Calculated properties

Within HSE12s, LuNi4Ge (F-43m) (remark: without LO-TO splitting) is found to have a highest zone-center phonon of 349 cm⁻¹. Within TM, W$_{2}$P (I4/mcm) is found to have a computed band gap of 0.00 eV. Within rVV10, LiTeO$_{3}$F (C2/m) (remark: without LO-TO splitting) is found to have a highest zone-center phonon of 819 cm⁻¹. Tl$_{2}$SnPbS$_{3}$ (Cm) was studied in CAM-B3LYP (remark: doubtful: it includes the strain energy of another functional's geometry), where its energy of mixing from Tl2Pb2S3 and Tl2Sn2S3 in the C2/m structure equals -1.376 meV/atom. PbGe$_{2}$S$_{2}$Se (Cmc2$_{1}$) (at the lattice parameters of PbSn$_{2}$S$_{2}$Se) was studied in HSE06, where its computed smallest direct gap equals 1.809 eV. HgSb$_{2}$ (I4$_{1}$22) was studied in HSE12s, where its density of states within about 0.2 eV of the Fermi level equals 0.149 states/eV per atom. Within r²SCAN+SOC, Mg5PdZn (P4/mmm) is found to have a volume of 19.9 Å³ per atom. Within PBEsol, Ni$_{4}$Au (C2/m) is found to have a magnetic moment of 0.49 μB per atom. Within LDA, MgTlBi (F$\bar{4}$3m) is found to have a lowest optical phonon at the zone centre (negative if imaginary) of 57.13 cm⁻¹. Within r2SCAN, HfFeIrAl (F$\bar{4}$3m) is found to have a hole mass (harmonic mean over directions) of 0.263 m_e. Ba$_{4}$Pd$_{4}$Te$_{3}$Se (Imm2) was studied in r2SCAN, where its formation energy equals -1.37 eV per atom. BaLiN (I4mm) was studied in OFR2, where its formation energy equals -0.04 eV per atom.